First-principles data

With DFT (PBEsol), we obtain for Li at an interstitial site in 3C-silicon carbide (q = +1) an onsite force constant Φ_ii of the lithium atom along any direction of 14.1 eV/Å².

Calculations on Li at an interstitial site in diamond-cubic germanium in No. 227 (q = +1) with hybrid DFT (HSE06) yield an onsite force constant Φ_ii of the lithium atom along any direction of 2.9 eV/Å².